r²SCAN gives the rock-salt ytterbium monosulfide(0 0 1) surface (space group Fm3̄m) (17.0 Å thick layer) a γ_surf of 0.66 J m⁻².
PET-OMAD-S (machine-learned potential) gives the ordered W₀.₅Mo₀.₅C(1 0 0) surface (space group Imm2) (7.3 Å thick layer) a γ_surf of 3.81 J m⁻².
r²SCAN predicts that the VMoNi₄(1 1 0) surface (space group C2/m) (9.8 Å thick layer) (remark: doubtful: it includes the strain energy of another functional's geometry) has a γ_surf of 3.06 J m⁻².
PBE predicts that the half-Heusler ZrPdSn(1 1 0) surface (4.5 Å thick layer) (remark: doubtful: it includes the strain energy of another functional's geometry) has a γ_surf of 1.46 J m⁻².
PBE gives the O1-lithium titanium disulfide(101̄0) surface (5.9 Å thick layer) (remark: doubtful: it includes the strain energy of another functional's geometry) a γ_surf of 0.62 J m⁻².
PET-MAD-S 1.6 (machine-learned potential) predicts that the Pb₂CGe(112̄0) surface (space group R3m) (6.2 Å thick layer) has a γ_surf of -0.17 J m⁻².
PBE gives the KNaGe₇(112̄0) surface (space group P3m1) (12.6 Å thick layer) a γ_surf of 0.25 J m⁻².
LDA gives the Ru₂PtNi(0 1 0) surface (space group Cm) (6.6 Å thick layer) (remark: doubtful: it includes the strain energy of another functional's geometry) a γ_surf of 3.09 J m⁻².
r²SCAN gives the iron diantimonide(0 1 0) surface (space group Pnnm) (16.1 Å thick layer) (remark: doubtful) a γ_surf of 1.10 J m⁻².
SevenNet-l3i5 (machine-learned potential) gives the rock-salt barium selenide(1 1 0) surface (space group Fm3̄m) (14.1 Å thick layer) a γ_surf of 0.54 J m⁻².
RPBE gives the rubidium bromide(1 1 0) surface (space group Pm3̄m) (16.8 Å thick layer) (remark: doubtful: it includes the strain energy of another functional's geometry) a γ_surf of 0.02 J m⁻².
PBE gives the Sc₃AlIn₂N₆(1 0 0) surface (space group C2/m) (14.1 Å thick layer) (remark: doubtful: it includes the strain energy of another functional's geometry) a γ_surf of 1.80 J m⁻².